Calculations on a neutral Te vacancy (site 5 of 6) in a sheet of Bi3SbTe6 (20-atom cell) with HSE06@PBE (remark: doubtful) yield an electron affinity of 4.2 eV.
Calculations on a sheet of As2Se3 (space group C2/m) (2 layers) with DFT (LDA) yield an electron affinity of 4.7 eV.
Measurements on HfO2 (phase not stated) find an electron affinity of 2.5 eV. With PBE0@PBE, we obtain for a t-HfO2(100) slab (10.8 Å film) an electron affinity of 1.1 eV.
Calculations on a sheet of PbC2O4 (space group P-1) (2 layers) with DFT (LDA) yield an electron affinity of 3.3 eV.
Calculations on a HfSnO4(001) slab (space group P21/c) (5.4 Å film) with PBE0@PBE yield an electron affinity of 3.8 eV.
With DFT-PBE, we obtain for an ordered LiCl0.75Br0.25(11-20) slab (space group R-3m) (7.4 Å film) an electron affinity of 1.8 eV.
Calculations on the (110) surface of MgPb4SnS6 (space group P2/m) (7.2 Å film) with DFT-PBEsol yield an electron affinity of 3.7 eV.
Calculations on a wurtzite CdO(11-20) slab (7.3 Å film) with DFT-PBEsol yield an electron affinity of 5.3 eV.